Simulation summary

We ran G0W0 from r2SCAN on orthorhombic LiGe in Cmcm, No. 63 and found that its lifetime of electrons at 2 eV by G0W0 is 6.3 fs, its inelastic mean free path of electrons at 2 eV by G0W0 is 5.2 nm, its inelastic mean free path of electrons at 5 eV by G0W0 is 2.0 nm, its lifetime of holes at 2 eV by G0W0 is 3.3 fs and its inelastic mean free path of holes at 2 eV by G0W0 is 2.3 nm. We ran G0W0 from r2SCAN on Po2Te in P-3m1 and found that its lifetime of electrons at 2 eV by G0W0 is 5.2 fs, its inelastic mean free path of electrons at 2 eV by G0W0 is 6.0 nm, its inelastic mean free path of electrons at 5 eV by G0W0 is 6.3 nm, its lifetime of holes at 2 eV by G0W0 is 6.3 fs and its inelastic mean free path of holes at 2 eV by G0W0 is 9.1 nm. We ran G0W0 from r2SCAN on trigonal Cu₂Te in P-3m1, No. 164 and found that its lifetime of electrons at 2 eV by G0W0 is 9.1 fs, its inelastic mean free path of electrons at 2 eV by G0W0 is 10.8 nm, its inelastic mean free path of electrons at 5 eV by G0W0 is 2.7 nm, its lifetime of holes at 2 eV by G0W0 is 8.5 fs and its inelastic mean free path of holes at 2 eV by G0W0 is 2.1 nm. When orthorhombic Lu₃ZrN₄ in Cmmm, No. 65 (start: r²SCAN) is calculated with G0W0 from r2SCAN, the lifetime of electrons at 2 eV by G0W0 is 6.2 fs, the inelastic mean free path of electrons at 2 eV by G0W0 is 4.0 nm, the lifetime of holes at 2 eV by G0W0 is 32.8 fs, the inelastic mean free path of holes at 2 eV by G0W0 is 15.2 nm and the inelastic mean free path of electrons at 5 eV by G0W0 is 1.5 nm.